We ran r²SCAN+rVV10 with HSE06 band edges on S on the As site (SAs) in As<sub>2</sub>SeS<sub>2</sub> in P2<sub>1</sub>/c (Wyckoff 4e, x = 0.05, y = 0.13, z = 0.28) (remark: further charges may be stable) and found that its trap level E<sub>t</sub> − E<sub>v</sub> (+1/-1) is 0.97 eV and its trap depth E<sub>c</sub> − E<sub>t</sub> (+1/-1) is 0.82 eV.
We ran r²SCAN+rVV10 with HSE06 band edges on a Pd vacancy defect (VPd) in Rb<sub>2</sub>Pd<sub>3</sub>Se<sub>4</sub> in Fddd (at (0.12, 0.12, 0.12), Wyckoff 8a) and found that its trap level E<sub>t</sub> − E<sub>v</sub> (+1/0) is 0.31 eV, its trap depth E<sub>c</sub> − E<sub>t</sub> (+1/0) is 1.32 eV, its trap level E<sub>t</sub> − E<sub>v</sub> (0/-1) is 0.79 eV, its trap depth E<sub>c</sub> − E<sub>t</sub> (0/-1) is 0.84 eV, its trap level E<sub>t</sub> − E<sub>v</sub> (-1/-2) is 1.24 eV and its trap depth E<sub>c</sub> − E<sub>t</sub> (-1/-2) is 0.39 eV.
When Al incorporated on the Ge sublattice (AlGe) in Ag<sub>2</sub>ZnGeSe<sub>4</sub> in I-4 is calculated with r²SCAN with HSE06 band edges, the trap level E<sub>t</sub> − E<sub>v</sub> (0/-1) is 0.04 eV and the trap depth E<sub>c</sub> − E<sub>t</sub> (0/-1) is 1.21 eV.
When F incorporated on the S sublattice (FS) in Ag<sub>2</sub>ZnIn<sub>2</sub>S<sub>5</sub> in Cm (at (0.71, 0, 0.47), Wyckoff 2a) is calculated with r²SCAN with HSE06 band edges, the trap level E<sub>t</sub> − E<sub>v</sub> (+1/-1) is 0.99 eV and the trap depth E<sub>c</sub> − E<sub>t</sub> (+1/-1) is 0.26 eV.
We ran r²SCAN with HSE06 band edges on Mg incorporated on the Cu sublattice (MgCu) in Cu<sub>2</sub>ZnSiTe<sub>3</sub>S in Cm and found that its trap level E<sub>t</sub> − E<sub>v</sub> (+1/0) is 1.08 eV and its trap depth E<sub>c</sub> − E<sub>t</sub> (+1/0) is 0.02 eV.
We ran r²SCAN with HSE06 band edges on a H interstitial (H<sub>i</sub>) in chalcopyrite ZnSnP<sub>2</sub> in I-42d and found that its trap level E<sub>t</sub> − E<sub>v</sub> (+1/-1) is 1.14 eV and its trap depth E<sub>c</sub> − E<sub>t</sub> (+1/-1) is 0.54 eV.
We ran r²SCAN with HSE06 band edges on La incorporated on the Ca sublattice (LaCa) in Ca<sub>4</sub>Nb<sub>2</sub>O<sub>9</sub> in P2<sub>1</sub>/c (Wyckoff 4e, x = 0.29, y = 0.5, z = 0.77) (remark: further charges may be stable) and found that its trap level E<sub>t</sub> − E<sub>v</sub> (+1/0) is 4.32 eV and its trap depth E<sub>c</sub> − E<sub>t</sub> (+1/0) is 0.63 eV.
When Si incorporated on the Al sublattice (SiAl) in InAl<sub>2</sub>P<sub>3</sub> in Cc (at (0.0, 0.42, 1), Wyckoff 4a) is calculated with r²SCAN with HSE06 band edges, the trap level E<sub>t</sub> − E<sub>v</sub> (+1/0) is 2.28 eV and the trap depth E<sub>c</sub> − E<sub>t</sub> (+1/0) is 0.04 eV.